Calculated properties

At the rev-vdW-DF2 level, the reaction Ni(CH2CHCH2)(Cp)* + H* → Ni(CH2CHCH2)* + CpH* on Al/Ni-terminated NiAl(110) precovered with 10.7 H per nm² (0.94 nm² cell) (remark: this method missed its lab check on clean surfaces' barriers; the layer rearranges into a higher form than its reference, and a lower one may exist; the path may rise further; only an estimate, as no saddle converged) shows a ΔE‡ from the separately adsorbed reactants of 1.23 eV.
According to DD-PBE0 on HSE06 geometries, Li on Ga's site in zinc-blende GaP in F-43m (charge -1, spin 1/2, about C3v symmetry, nucleus: Ga with 4 P at 2.33 to 2.38 Å, 6.01 Å from the atom with the most spin, mean of 3 alike) (remark: rough, as it's sensitive to the k-mesh; the isotropic part lacks core polarization) has a ⁶⁹Ga isotropic hyperfine coupling of 1.20 MHz and a b(⁶⁹Ga) (axial hf term, A∥ = a + 2b) of 3.88 MHz.
At the ωB97X-D3(BJ) level, the product complex of the gas-phase protolysis Cu(iPr-amd) + H2O2 → Cu(OOH) + HiPr-amd (singlet; HiPr-amd: N,N'-diisopropylacetamidine, iPr-amd: N,N'-diisopropylacetamidinate) shows an entropy change from the isolated reactants at 298 K and 1 bar of -159.5 J/(mol K) and a q_Hirshfeld (first reactant fragment) of 0.35 e.
At the scalar-relativistic CCSD(T) level, an isolated neutral Re–Ir atom pair (lowest state found, head-on (180° c.m. scattering), c.m. energies) (remark: not checked against measurements; lacks spin-orbit coupling, which matters here) shows a distance of closest approach at 1 eV of 1.797 Å, a distance of closest approach at 3 eV of 1.734 Å, a distance of closest approach at 10 eV of 1.608 Å and a distance of closest approach at 30 eV of 1.439 Å.
At the DFT-HSE06 level, the point defect Be_{Cd} in cadmoselite (CdSe) (atoms exchanged with reservoirs of the pure elements) (remark: not checked against measurements) shows a defect formation enthalpy with the Fermi energy at midgap of -0.04 eV, a ground-state defect charge for EF − EV = Eg/2 of 0.00 e and a formation energy at the VBM for charge state 0 of -0.04 eV.
According to DFT-r2SCAN, a Zn atom (bonded to 4 O; 2.51 Å from the defect) at interstitial H (charge +1; as a hydroxyl; nearest metals Zn at 2.5 Å, Zn at 2.5 Å, In at 2.7 Å, In at 2.7 Å and In at 2.7 Å) in a-InGaZnO (In:Ga:Zn = 1:1:2) (remark: not checked against measurements; a learned potential made the glass; includes a lasting rearrangement of the glass; without the cell's charged background, about 0.2 eV higher per unit of positive charge; with the core hole its sign may differ) has an initial-state chemical shift of the Zn 1s binding energy from its mean in the defect-free film of 0.02 eV and a Zn 1s binding energy shift without final-state effects, relative to the same atom in the absence of the defect of 0.33 eV.
According to HSE06 on r2SCAN geometries, interstitial Ir in amorphous MgAl2O4 (charge q = -1, EF − E_VBM = Eg/2, mean of the per-cell minimum-energy sites) (remark: not checked against measurements; a learned potential made the glass) has a dissolution energy with respect to a free Ir atom of -1.24 eV.
According to RPBE//rev-vdW-DF2, additional Zn adatom on Mo(110) already carrying 14.3 Zn atoms/nm² (cell cross-section 1.75 nm^2) (remark: the same calculation in rev-vdW-DF2 missed its lab check on clean surfaces) has an adsorbate binding energy (negative = attractive) of -0.29 eV.
At the DFT-HSE06 level, a V_{O}-H_{i} pair in ZrSiO4 in I41/amd (charge 0, spin 1/2, about Cs symmetry, nucleus: Zr with 7 O at 2.14 to 2.29 Å, with the most spin) (remark: not checked against measurements; this charge is never the stable one) shows a quadrupolar coupling constant of ⁹¹Zr of 13.0 MHz and a η_EFG of 0.73.
At the DFT-r2SCAN level, C on Y's site in rhombohedral YOF in R-3m shows a C–O nearest-neighbour bond length for charge -4 of 1.34 Å, a distance of the C atom from the lattice site, charge -4 of 1.99 Å, a C–O nearest-neighbour bond length for charge -5 of 1.61 Å and a distance of the C atom from the lattice site, charge -5 of 2.28 Å.
At the HISS level, a Ga vacancy near the interface of SiO2 on the polar faces of Al0.25Ga0.75N (0.8 Å into the Al0.25Ga0.75N from interface 1, the metal face, (0001), of Al0.25Ga0.75N against SiO2, at a site bonded to 3 N + 1 O) (remark: one site in one model; a metastable level in HSE06; includes a wider rearrangement of the stack; the same calculation in HSE06 missed its lab check) shows an E(+1/0) − EV, with EV of Al0.25Ga0.75N of 2.84 eV.
According to PBEsol ΔSCF on r2SCAN geometries, a B_{Ga}-Te_{As} pair in zinc blende GaAs in F-43m (charge +1, atom: Te with 1 B at 2.39 Å and 3 Ga at 2.72 Å, part of the defect) (remark: such values missed their lab check, which had only other elements; one k-point can split like atoms by about 0.3 eV) has a Te 3d core-level binding energy shift relative to substitutional Te on the As site in charge state +1 of 0.18 eV.
At the r2SCAN with semicore states level, an O atom (bonded to 2 In and 2 Zn at 2.02 to 2.36 Å) in amorphous In-Zn-O with In:Zn = 5:1 (quenched structure 6, no defects) (remark: such values missed their lab check; a learned potential made the glass; the sign means little, as η is near 1) shows a ¹⁷O quadrupole coupling constant (C_Q) of 3.18 MHz.
At the DFT-r2SCAN level, the 12 O atoms (those within 4 Å of the defect) at an O vacancy (charge +2; the missing O was bonded to 1 In, 2 Ga and 1 Zn; nearest metals Zn at 2.2 Å, Ga at 2.3 Å, Ga at 2.4 Å, In at 2.5 Å and Zn at 3.4 Å) in amorphous In-Ga-Zn oxide (In:Ga:Zn = 3:1:2) (remark: not checked against measurements; a learned potential made the glass; without the cell's charged background, about 0.2 eV higher per unit of positive charge) shows a site-averaged initial-state O 1s CLBE shift relative to the same sites without the defect of 0.21 eV.
According to HSE06-D3(BJ)//r2SCAN+rVV10, a neutral Al atom on Ge's site in chlorine-covered germanium (001) 2×1 surface (periodic surface cell, 1.28 nm²) (remark: r2SCAN+rVV10 missed its lab check) has an E_seg(9→6), negative = favourable of 0.00 eV and a segregation energy from the 9th atomic layer to the surface layer, with the displaced Cl of that site given off as ½ Cl2, negative if favorable of 1.60 eV.
At the DFT-r2SCAN level, a Zn atom (neighbours O at 1.93, 1.95, 2.08, 2.20 and 2.39 Å; nearest metal Zn at 2.95 Å; 2.58 Å from the defect) at interstitial H (charge +1; as a hydroxyl; nearest metals Zn at 2.6 Å, Ga at 2.8 Å, In at 2.8 Å, In at 2.8 Å and Ga at 2.9 Å) in a-InGaZnO (In:Ga:Zn = 2:1:3) (remark: such values missed their lab check; a learned potential made the glass; includes a lasting rearrangement of the glass; the sign means little, as η is near 1) shows a ⁶⁷Zn NMR quadrupolar coupling parameter C_Q of -21.0 MHz and a quadrupolar asymmetry of 0.92.
According to DFT-r2SCAN, an O atom (bonded to 3 In and 1 Zn; 3.96 Å from the defect) at interstitial H (charge +1; as a hydroxyl; nearest metals Ga at 2.6 Å, In at 2.7 Å, In at 2.7 Å, Ga at 3.0 Å and Zn at 3.4 Å) in amorphous InGaZnO4 (remark: such values missed their lab check; a learned potential made the glass; includes a lasting rearrangement of the glass; the sign means little, as η is near 1) has a ¹⁷O quadrupole coupling constant (C_Q) of -2.39 MHz and a quadrupolar asymmetry of 0.99.
According to DFT-r2SCAN, the V_W–C complex in WSi2 in I4/mmm (C adjacent to 5 Si) (remark: rough, from a coarse k-mesh) has a trace of the relaxation volume tensor of 1.3 Å^3.
At the DFT-r2SCAN level, a free-standing (10-10) slab, 2.91 nm thick, of Cu2Al3 in P-3m1 (25-layer slab, Al-terminated on both sides) shows a density of states at the Fermi level of 0.259 states/(eV atom).
At the HSE06 ΔSCF on r2SCAN+rVV10 geometries level, a C atom (bonded to 3 F and C; C-F 1.31 to 1.43 Å, C-C 1.54 Å) of intact adsorbed hexafluoroacetylacetone (enol) on clean monoclinic HfO2(001) surface (surface coverage 0.95 nm⁻²) (remark: not checked against measurements; the surface is metastable, as it has a lower form; at best metastable, as a reacted form is lower; a bond of the surface opens; less sure, as electrons probably drifted into a level that the hole pulls down) shows a C 1s binding energy shift relative to gas-phase Hhfac (C bonded to 3 F and C, at 1.34, 1.34, 1.34 and 1.52 Å from its heavy neighbors) of -0.87 eV.
At the harmonic transition-state theory on rev-vdW-DF2 level, the reaction Ni(CH2CHCH2)(Cp)* + H* → Ni(Cp)* + CH3CHCH2* on Si-terminated NiSi2(111) precovered with 5.2 H per nm² (cell cross-section 1.15 nm^2) (remark: this method missed its lab check on clean surfaces' barriers; the barrier may be too high, as the path starts above the reactants' lowest state; a lower path, on which other bonds change too, may exist; the path may rise further; only an estimate, as no saddle converged; may be too fast, as any rise to the separated fragments isn't counted) shows a 200 °C forward rate constant per site at unit coverages, log10(k/s⁻¹) of -5.5, a 300 °C forward rate constant per site at unit coverages, log10(k/s⁻¹) of -2.2 and a 400 °C forward rate constant per site at unit coverages, log10(k/s⁻¹) of 0.1.
At the rev-vdW-DF2 level, adsorbed SiHI2 on the Si-terminated tetragonal-phase MoSi2(112) slab with a preadsorbed N(CH3)2 coverage of 4.0 nm⁻² (cell cross-section 1.24 nm^2) (remark: this method missed its lab check on clean surfaces; the surface itself rearranges) shows a formation energy w.r.t. HI(g) + SiH4(g) + H2(g) of -1.46 eV.
At the LAK on r2SCAN geometries level, an In atom (bonded to 5 O at 2.04 to 2.18 Å) in amorphous In-Ga oxide (In:Ga = 2:1) (defect-free, quenched sample 7) (remark: such values missed their lab check, which had only other elements; a learned potential made the glass; the sign means little, as η is near 1) shows a C_Q(¹¹⁵In) of 169 MHz.
At the HSE06-D3(BJ)//r2SCAN+rVV10 level, the reaction N2H4(g) + H* → N2H3* + H2(g) (exchange with a surface group; the molecule's H atom bonds to the surface group's H atom, and the rest of the molecule stays on the surface) at a surface Ga atom on otherwise clean GaN(11-20) (1.14 nm² cell) (remark: its k-points omit Γ, so the gap may be too wide) shows a computed pre-reaction bandgap of the thin slab with surface states included of 3.52 eV, a top of the slab's occupied states referenced to vacuum before the step of -6.19 eV, a slab LUMO energy relative to vacuum before the reaction step of -2.67 eV, a computed transition-state bandgap of the thin slab with surface states included of 3.84 eV, a computed post-reaction bandgap of the thin slab with surface states included and any volatile product desorbed of 3.80 eV and a slab HOMO energy vs. vacuum after reaction (any gas-phase product removed) of -6.10 eV.